{"compound": "thermal ALD of Ru on Ru(0001) from Ru(PhEt)(chd), then N2H4", "system": "doses: 10 Pa for 2 s then 100 Pa for 10 s, with 5 s purges, PhEt: ethylbenzene, chd: 1,3-cyclohexadiene", "method": "a mean-field microkinetic model on r2SCAN+rVV10//rev-vdW-DF2 (worse than guessing on published processes)", "remark": "this model missed its lab check; the model has no sink for the precursor's carbon, so any that stays limits growth; no growth of Ru, with solid C favoured; that may be false, as this functional puts deposition too far uphill", "net per-cycle Ru growth at 400 °C [atoms/nm²]": 0.036}